crystal & space group & case & theory & remark & result \\
\hline
CaSc$_{2}$Ni$_{3}$ & P4/mmm, No. 123 & - & optB88-vdW & - & mean density of states in a window of roughly ±0.2 eV centred on E$_{F}$ 0.672 states/eV per atom \\
NaTaOCl4 & C2 & -1.6% biaxial strain in the (100) plane & rVV10 & - & V/N 22 Å³/atom \\
LaNi$_{4}$Ga & Cmmm, No. 65 & - & r2SCAN meta-GGA & - & mean density of states in a window of roughly ±0.2 eV centred on E$_{F}$ 0.458 states/eV per atom; direction-averaged ω$_{p}$ 3.201 eV; direction-averaged resistivity scaling figure of merit (ρ$_{0λ}$) 20.67 10⁻¹⁶ Ω m² \\
Ba3In2O6 & I4/mmm & +2% biaxial strain in the (110) plane, other dimensions held & r2SCAN meta-GGA & - & E(ε) − E(0) 9.746 meV atom⁻¹; avg. in-plane stress (+ = tension) 4.282 GPa \\
Mg$_{2}$SnZn$_{2}$Te$_{5}$ & Imm2, No. 44 & cell parameters taken from Cd$_{2}$SnZn$_{2}$Te$_{5}$ & HSE06 hybrid DFT & - & calculated band gap 1.5 eV \\
ordered Cs$_{0.5}$Li$_{0.5}$I & P4/nmm, No. 129 & -1.5% [001] uniaxial strain & M06 & - & calculated E$_{g}$ (direct) 5.347 eV \\
CaCuAsN & P4/nmm, No. 129 & - & DFT (PBEsol) & - & V/N 15 Å³/atom \\
Gd5ScTeO12 & P1 & - & HSE06 hybrid DFT & - & V/N 14 Å³/atom \\
Ta$_{4}$CP$_{2}$N & P$\bar{3}$m1, No. 164 & - & rev-vdW-DF2 & - & mean density of states in a window of roughly ±0.2 eV centred on E$_{F}$ 0.437 states/eV per atom \\
Sc$_{4}$Au$_{3}$In & R$\bar{3}$m, No. 166 & at 4.5 GPa & LDA+SOC & - & mean density of states in a window of roughly ±0.2 eV centred on E$_{F}$ 0.828 states/eV per atom \\
ZrAuAl2 & P4/mmm & - & DFT (PBEsol) & without LO-TO splitting & highest-frequency Γ mode without LO–TO splitting 324 cm^-1 \\
ScRuCo$_{2}$C & P4/mmm, No. 123 & biaxial ε$_{∥}$ = -2%, (001) plane & r2SCAN meta-GGA & - & unit-cell edge length a 3.760 Å; lattice constant c 4.062 Å; mass density 7.976 g/cm^3; mean nearest-neighbour distance 2.066 Å; shortest Ru–neighbor distance in the first coordination shell 2.031 Å; longest Ru bond length in the first coordination shell 2.031 Å \\
Ti$_{2}$TaAl$_{3}$ & Cmmm, No. 65 & - & r2SCAN meta-GGA & - & mean density of states in a window of roughly ±0.2 eV centred on E$_{F}$ 0.597 states/eV per atom; direction-averaged ω$_{p}$ 5.030 eV; direction-averaged resistivity scaling figure of merit (ρ$_{0λ}$) 10.49 10⁻¹⁶ Ω m² \\
Pt$_{2}$RhZn & Pmm2, No. 25 & - & SevenNet-0 (machine-learned potential) & - & enthalpy of formation -0.2 eV/atom \\
delta-AuSn & P6$_{3}$/mmc, No. 194 & biaxial ε$_{∥}$ = -1.2%, (0001) plane & vdW-DF & - & lowest zone-center optical phonon frequency (negative if imaginary) 51.34 cm^-1 \\
ordered KCuSe$_{0.25}$S$_{0.75}$ & Imm2, No. 44 & biaxial ε$_{∥}$ = +1.2%, (010) plane & PET-OMAD-S+D3(BJ) (machine-learned potential) & - & lowest zone-center optical phonon frequency (negative if imaginary) 67.47 cm^-1 \\